Calculated properties

- diamond (Fd-3m) with As on 3.12% of the C sites (5.5×10²¹ cm⁻³), periodic array of neutral dopants, at the undoped r2SCAN lattice, no spin-orbit coupling: LAK on r2SCAN geometries (remark: the same calculation in HSE06 missed its lab check) theoretical change in E_g with doping (host-like valence edge to host-like conduction edge) -0.384 eV
- the (20-21)[1-210] symmetric tilt grain boundary in hcp Ru, pulled along its normal at 0 K with the lateral lattice held, 44-site bicrystal 2.7 Å across at its narrowest with boundaries 13 Å apart, 450 eV cutoff: r²SCAN (remark: not checked against measurements; usually a few % past an instability) ideal tensile strength (maximum normal stress) 36.2 GPa
- luzonite-type Ga3AlAs4, substitutional Pd impurity at the Al site (PdAl), ordered alloy: r²SCAN (remark: the spin is unsure) unpaired electron number in the q = +2 state 1, unpaired electron number in the q = -2 state 1, Pd local moment for q = +2 (PAW sphere) 0.21 μB, Pd local moment for q = -2 (PAW sphere) 0.35 μB
- Si (Fd-3m), As on Si's site at the 90° Shockley partial, Burgers vector 1/6⟨112⟩, line along ⟨110⟩, glide plane (111), core structure: glide set, with the single-period reconstruction, one defect per 15.4 Å of line: HSE06 on r2SCAN geometries (remark: not checked against measurements) equilibrium charge state q at the dislocation core for E_F = E_VBM + E_g/2 1 e, most stable charge state in the bulk with the Fermi level at mid-gap 1 e, ε(+1/0) − E_VBM,bulk at the core 0.70 eV, ε(0/-1) − E_VBM,bulk at the core 0.85 eV
- isolated Au adatom at the B-type step (triangular microfacet) on Ag(111): transition-state theory on PBEsol with r2SCAN+rVV10's prefactor (remark: the same calculation in r2SCAN+rVV10 missed its lab check on barriers; the prefactor is assumed, and may be tenfold off) push-out rate per path for descending the step at 25 °C 7.7e+08 s⁻¹, push-out rate per path for descending the step at 100 °C 3.4e+09 s⁻¹, push-out rate per path for descending the step at 250 °C 1.8e+10 s⁻¹, push-out rate per path for descending the step at 400 °C 4.6e+10 s⁻¹
- hydroxylated hexagonal La2O3(0001) surface with 10.0 OH/nm², band of the symmetric La-O stretch of OH bonded to Hf and two La (mixed with the skeletal bend at Hf bonded to three Cl and three O; one mode per cell) at the reacting site after the step O-H* + HfCl4 → O-HfCl3* + HCl, cell area 1.2 nm²: r2SCAN+rVV10 (remark: not checked against measurements; one of several forms of this termination; the product may have lower forms; less sure, as it couples to atoms that were held) integrated IR absorption intensity per cell, polarised along the surface normal 8.2 km/mol
- the aqueous cleavage of the Si-O bond of Si(NH2)3-OSiH3 (a cluster model of silicon oxynitride) by HF2⁻ with NH4⁺, 3 further explicit waters, etchant at 1 mol/L, its parts already together, associative path: PBE0-D3(BJ)/SMD//B3LYP-D4 (remark: this method missed its lab check) ΔG(separated reactants → adduct IM3) at 25 °C -39.8 kJ/mol, Gibbs free energy of TS4 (Si–O cleavage and H transfer) relative to the separated reactants at 25 °C 15.2 kJ/mol, ΔG of the product complex vs. separated reactants (25 °C) -30.4 kJ/mol
- pristine β-Ga2O3(010), surface Ga atom (bonded to 3 O, and to Cl of the adsorbate; 0.2 Å below the adsorbate-free surface's top heavy atom) beside intact adsorbed HfCl4, surface concentration Γ = 0.73 nm⁻²: PBEsol ΔSCF on r2SCAN+rVV10 geometries (remark: its lab check passed, but had no case like this; the surface is metastable, as it has a lower form; at best metastable, as a reacted form is lower; a bond of the surface opens) Ga 2p3/2 chemical shift referenced to the substrate's own Ga 2p3/2 line 0.26 eV
- a-In-Ga-O (cation ratio In:Ga = 1:5), O atom (bonded to 4 Ga; 3.81 Å from the defect) at interstitial H (charge +1; as a hydroxyl; nearest metals Ga at 2.4 Å, Ga at 2.5 Å, Ga at 2.6 Å, Ga at 3.0 Å and Ga at 3.4 Å): r²SCAN (remark: such values missed their lab check; a learned potential made the glass) ¹⁷O QCC (C_Q) 2.52 MHz, quadrupole asymmetry parameter η 0.79
- 2H-AlN, Ge–vacancy defect pair (GeAl–VN), net magnetization 1 μB (q = +1), 0 μB (q = 0): DD-r2SCAN total mass-weighted distortion ΔQ (+1/0) 1.71 amu^½ Å, ΔR_max between charge states +1 and 0 0.15 Å
- oxygen vacancy near the a-Al2O3/a-SiO2 interface, 5.2 Å into the amorphous Al2O3 from interface 1, total charge 0, reaction: among the atoms of the O vacancy + H2, a step that breaks Al-O, Al-H, Al-H, Al-O, Al-H and Al-O and forms Al-O, Al-O, Al-O and Al-H: HSE (remark: one path at one site in one model; a more direct path may be much lower; the products have a lower arrangement; the end differs between HSE06 and r2SCAN; not checked against measurements) energy of the transition state relative to the final state 0.37 eV
- gas-phase insertion pathway from RhH(CO)4 + SiHCl to Rh(SiH2Cl)(CO)4: ωB97M-V//ωB97X-D3(BJ) (remark: this method missed its lab check on activation energies) singlet TS enthalpy relative to isolated reactants (T = 298 K) 1.8 kJ/mol
- pristine Al(111), ordered monolayer of the alkyne C20H38 (R-C≡CH → RCC* + ½ H2, R = octadecyl), 2-molecule cell, 4.15 molecules/nm²: optB88-vdW on rev-vdW-DF2 geometries (remark: this kind of calculation missed its lab check; such changes were mostly too negative; noisy by about 0.05 eV; a thicker slab binds a little more weakly) work function change upon coating -0.98 eV
- 4H-SiC, Si self-interstitial (Si_{i}), 4H polytype, charge +1, spin 1/2, about C1 symmetry, nucleus: C with 4 Si at 1.87 to 1.90 Å, 6.64 Å from the atom with the most spin: HSE (remark: this charge is never the stable one; probably depends on the cell's size; sensitive to the k-mesh; rough, as it's sensitive to the k-mesh) A(¹³C) principal value (smallest in magnitude) 28.9 MHz, A(¹³C) principal value (second largest in magnitude) 29.7 MHz, largest-magnitude principal value of the ¹³C hyperfine tensor 30.4 MHz, core contribution to A_iso(¹³C) 1.02 MHz
- gaseous SiH3(tBu), name: (tert-butyl)silane: G0W0@ωB97X-D3(BJ)//ωB97X-D3(BJ) ionisation energy of occupied level 7, counted from the highest, degenerate levels grouped 15.3 eV, ionisation energy of occupied level 8, counted from the highest, degenerate levels grouped 17.3 eV, ionisation energy of occupied level 9, counted from the highest, degenerate levels grouped 19.0 eV
- supported Sb_3 on the bare CoSi2(111) surface terminated by the Si-Co-Si trilayer, most stable configuration found, no reaction with the surface: RPBE (remark: the same calculation in r2SCAN+rVV10 missed its lab check) island binding energy per atom with respect to well-separated adatoms (> 0 if bound) -0.15 eV, reaction energy for cluster(N) → cluster(N−1) + isolated adatom, all adsorbed 0.11 eV, binding energy per atom relative to free atoms (positive = bound) 3.13 eV
- bare bixbyite In2O3(111), etch step F2(g) → F (on 1 In and 1 O) + F (on 2 In), with the surface's In-O parted (F2 breaking its F-F bond), 1.78 nm² cell: RPBE//r2SCAN+rVV10 (remark: not checked against measurements) binding energy of the reactant to the surface (negative if bound) -0.19 eV, reaction energy from separated reactants to product -2.19 eV, ΔE_min of the same dissociation, separated reactants → lowest product found, any bonding -2.45 eV
- rutile SnO2, substitutional Al impurity at the Sn site (AlSn), each chemical potential set to the energy per atom of the pure element: HSE (remark: not checked against measurements) E_f(q = -1, E_F = E_VBM) 0.14 eV
- the reaction CH3NH2* → CH3NH* + H* on Si/Ti-terminated Ti5Si3(0001): harmonic transition-state theory on RPBE//rev-vdW-DF2 (remark: the program warned about an electronic state) log10 of the rate constant of the forward reaction in s⁻¹ at 200 °C 3.6, log10 of the rate constant of the forward reaction in s⁻¹ at 300 °C 5.2, log10 of the rate constant of the forward reaction in s⁻¹ at 400 °C 6.3, log10 of the backward rate constant in site⁻¹ s⁻¹ at 300 °C and unit coverages -6.7, log10 of the reaction probability per incident gas molecule at 300 °C -4.5
- MgZnO2 (Pmc21) with Cl on 6.25% of the O sites (2.6×10²¹ cm⁻³), ordered alloy, periodic array of neutral dopants, site beside 2 Mg and 2 Zn, at the undoped r2SCAN lattice, site symmetry m, no spin-orbit coupling: LAK on r2SCAN geometries (remark: the same calculation in HSE06 missed its lab check; another form is close in energy, and other methods may prefer it) optical band gap widening of the undoped host with the same number of electrons in the rigid-band model 1.577 eV, optical effective mass of the undoped host in the rigid-band approximation at the same electron concentration 0.596 mₑ, unscreened plasma energy of the undoped host in the rigid-band approximation at the same electron concentration 2.47 eV
- TiN(111) surface with a complete O layer in place of the next N layer and H on a third of the O atoms, gain peak (mostly the symmetric C-H stretch of CH3 bonded to Si) in the infrared difference spectrum (after less before, reacting groups only, field normal to the surface, 20 cm-1 line width) of the step O-H* + SiMe3(NMe2) → O-SiMe3* + HNMe2, cell area 0.9 nm²: r2SCAN+rVV10 (remark: such values missed their lab check in r2SCAN+rVV10; an idealized termination; the product may have lower forms) harmonic wavenumber 3018 cm^-1
- the reaction SiH4* → SiH3* + H* on Ni-terminated δ-Ni2Si(100) (axes b < a < c) precovered with 2.9 CH2CHCH2 per nm², 1.05 nm² cell: r2SCAN+rVV10//rev-vdW-DF2 (remark: the same calculation in rev-vdW-DF2 missed its lab check on clean surfaces' barriers; the layer rearranges into a higher form than its reference, and a lower one may exist; no saddle was found on the path) maximum energy along the proposed reaction path, relative to the adsorbed reactant 0.03 eV, energy of the highest point on the proposed reaction path with respect to the isolated adsorbed products 0.20 eV, apparent activation energy along the proposed path, relative to the reactant in the gas phase -1.49 eV, change in peak energy of the proposed reaction pathway from the clean surface, both referenced to the gas phase 0.37 eV
- bare monoclinic ZrO2(-111), O atom (bonded to C and Si, and to Zr of the surface; one of 3 alike) of intact adsorbed Si(OEt)4, coverage 0.75 per nm²: r2SCAN ΔSCF on r2SCAN+rVV10 geometries (remark: its lab check passed, but had no case like this) O 1s core ionization energy (relative to the vacuum level of the surface with no adsorbate, calibrated using one experimental peak) 537.57 eV, O 1s chemical shift referenced to the substrate's own O 1s line 2.42 eV, O 1s XPS shift due to initial-state effects, measured from the substrate's own peak 1.32 eV, final-state (screening) contribution to the O 1s binding energy shift from the substrate line 1.10 eV
- niobium silicide NbSi2 (P6_222, hexagonal), vacancy-mediated Zn diffusion, occupying the Si lattice site, associated with a missing Si atom: r²SCAN Bader charge on Zn at the saddle point -0.12 e, transition-state zinc magnetic moment 0 μB, transition-state relaxation volume 4.0 Å3, shortest Zn-Si interatomic distance at the saddle point 2.47 Å, shortest Zn-Nb interatomic distance at the saddle point 2.64 Å
- GaN(10-10), with one NH2 on each top Ga and one H on each top N, etch step *Ga + *NH + HF(g) + H2O(g) → *Ga-F + *NH-H + H2O(g) (HF splitting its H-F bond over Ga and NH, with H2O as the proton's relay), 0.99 nm² cell: transition-state theory on HSE06-D3(BJ)//r2SCAN+rVV10 (remark: not checked against measurements; a lower path may exist; the products lie above the transition state) log10 of the rate constant in s⁻¹ for reaction from the adsorbed state at 25 °C -32.9, log10 of the rate constant in s⁻¹ for reaction from the adsorbed state at 250 °C -13.0, log10 of the rate constant in s⁻¹ for reaction from the adsorbed state at 600 °C -2.4
- P42/nmc-phase Hf0.25Zr0.75O2 whose cation sites are 12.5% Sc and whose O sites are 3.12% vacant, the vacancies compensating the dopant, stress-free, Zr21Hf7Sc4O62 SQS supercell, one configuration: r2SCAN+rVV10 CN_eff(Sc) 6.5, average length of bonds to Sc 2.156 Å, CN_eff(Zr) 7.0, average length of bonds to Zr 2.163 Å, CN_eff(Hf) 6.8, average length of bonds to Hf 2.142 Å
- amorphous SiO2 with an OH coverage of 4.1 nm⁻², etch step (*O)3SiF + HF(g) → (*O)2SiF2 + *OH (HF breaking the Si-O back bond), starting geometry around one Si atom: Si-F bond of 1.59 Å, Si-O bonds of 1.60, 1.63 and 1.63 Å, in a cell of 1.45 nm²: transition-state theory on ωB97M-V//r2SCAN+rVV10 with a CCSD(T) cluster correction (remark: r2SCAN+rVV10 missed its lab check on barriers; one patch of a glass that a learned potential made; one site of one small amorphous model; the reference surface relaxed to a lower form; the surface is metastable, as it has a lower form) log10 of the rate constant (s⁻¹) from the adsorbed state at 25 °C -10.5, log10 of the rate constant (s⁻¹) from the adsorbed state at 250 °C -0.6, log10 of the rate constant (s⁻¹) from the adsorbed state at 600 °C 4.6
- gas-phase dissociation MoCpCl(CO) → MoCp(CO) + Cl: CCSD(T)//ωB97X-D3(BJ) (remark: not checked against measurements; some of this molecule's thresholds have a large triples correction; a ground state's spin is unsure) bond strength (BDE, 0 K) 4.46 eV
- gaseous NiCl(NH2), name: amidochloronickel: binary-encounter-Bethe (BEB) theory on Hartree-Fock orbitals with an ωB97M-V threshold (remark: not checked against measurements; its ionization threshold is unsure) Maxwellian electron-impact ionization rate coefficient at T_e = 2 eV 1.8e-16 m³/s, Maxwellian electron-impact ionization rate coefficient at T_e = 3 eV 1.6e-15 m³/s
- GaP (F-43m) with a substitutional oxygen concentration of 1.5×10²¹ cm⁻³ (6.25% of the phosphorus sublattice), neutral dopants in a periodic supercell, undoped r2SCAN lattice parameters, without SOC: LAK on r2SCAN geometries (remark: not checked against measurements) M_rms·V_cell for dopant scattering of electrons (q = 1.15 Å⁻¹, states 0.03 eV from E_c) 66 eV Å³
- a-Ga-Zn-O (cation ratio Ga:Zn = 1:1), Ga atom (bonded to 4 O; 2.85 Å from the defect) at an O vacancy holding one H (charge +1; as H on metal; the missing O was bonded to 2 Ga and 1 Zn; nearest metals Ga at 1.8 Å, Zn at 2.1 Å, Ga at 2.8 Å, Zn at 2.9 Å and Ga at 3.2 Å): r²SCAN (remark: such values missed their lab check; a learned potential made the glass; the sign means little, as η is near 1) ⁷¹Ga quadrupolar coupling constant C_Q -25.3 MHz, quadrupole asymmetry parameter η 0.98
- additional zinc atom in the amorphous Ta75Si25 matrix, inserted into the largest voids, then relaxed, average over sites: RPBE on r2SCAN geometries (remark: not checked against measurements; a learned potential made the glass) heat of solution relative to bulk Zn 1.28 eV